DFT results

PBEsol predicts that diffusion of the Si vacancy along the (112)[1-10] symmetric tilt grain boundary in C11b MoSi2 (remark: not checked against measurements) has a segregation energy referenced to the identical defect in bulk MoSi2 (negative values favor segregation) of -1.54 eV.